First-principles data

crystal & symmetry & system & method & calculated minimum direct band gap [eV] & lab value \\
\hline
1T-GeS$_{2}$ & - & - & DD-RSH-CAM & 2.204 & - \\
Al2O3 & P63/mmc & - & DD-r2SCANH & 8.024 & Al2O3 (α, R-3c): band gap 8.8 eV (direct) \\
CaPbTi2O6 & Pmm2 & - & hybrid DFT (HSE06) & 4.190 & - \\
PbSWO$_{6}$ & P3, No. 143 & fixed BaSWO$_{6}$ cell & hybrid DFT (HSE06) & 4.252 & - \\
scheelite HfGeO$_{4}$ & - & (001) biaxial strain, ε$_{∥}$ = +2.4%, ε$_{⊥}$ = 0 & hybrid DFT (HSE06) & 5.829 & - \\
GaAl$_{2}$As$_{2}$Bi & I-4m2, No. 119 & fixed GaAl$_{2}$As$_{2}$Sb cell & M06 & 1.596 & - \\
inverse spinel Mg2SnO4 & Imma & - & hybrid DFT (HSE06) & 4.478 & - \\
rubidium magnesium cadmium fluoride Rb$_{2}$MgCdF$_{6}$ & Fm-3m, No. 225 & (001) biaxial strain, ε$_{∥}$ = +2.25%, ε$_{⊥}$ = 0 & hybrid DFT (HSE06) & 7.150 & - \\
Ti$_{2}$Ge$_{5}$C$_{7}$ & R3m, No. 160 & (0001) in-plane biaxial strain of -1.2% & r2SCAN0 & 2.961 & - \\
calcium lead chloride Ca$_{2}$PbCl$_{6}$ & C2/m, No. 12 & fixed Ca$_{2}$PbBr$_{6}$ cell & revTPSS & 4.165 & - \\
SrC2 & C2/m & - & DD-r2SCANH & 5.340 & - \\
silver thallium telluride AgTlTe & Cmcm, No. 63 & - & DFT-PBEsol & 0.282 & - \\
barium magnesium oxide BaMgO$_{2}$ & P4/nmm, No. 129 & P = 8 GPa & hybrid DFT (HSE06) & 4.444 & - \\
scandium gallium nitride ScGaN$_{2}$ & R3m, No. 160 & fixed ScAlN$_{2}$ cell & hybrid DFT (HSE06) & 3.595 & - \\
Ca$_{2}$SiGeO$_{6}$ & Fm-3m, No. 225 & - & DFT (r2SCAN) & 3.001 & - \\
francium lutetium oxide FrLuO$_{2}$ & P6$_{3}$/mmc, No. 194 & - & hybrid DFT (HSE06) & 4.234 & - \\
Li2ScO6I & R-3 & at 8 GPa & M05 & 6.272 & - \\
InSiS$_{3}$ & P-31m, No. 162 & (0001) in-plane biaxial strain of +1% & DD-r2SCANH & 3.291 & - \\
AlIn$_{5}$Sb$_{5}$As & P3m1, No. 156 & - & r2SCANh & 0.243 & - \\
GaAsS3Se & P1 & - & hybrid DFT (HSE06) & 2.771 & - \\
GeZr$_{2}$TiO$_{8}$ & Cmm2, No. 35 & - & DFT (r2SCAN) & 2.635 & - \\
magnesium mercury selenide MgHg$_{4}$Se$_{5}$ & R3m, No. 160 & - & B3LYP+SOC & 0.245 & - \\
CuY3N2S2 & P-4m2 & - & hybrid DFT (HSE06) & 1.946 & - \\
Ba2PbSnSe3S & Pm & +2% uniaxial strain along [001], other dimensions held & hybrid DFT (HSE06) & 1.828 & - \\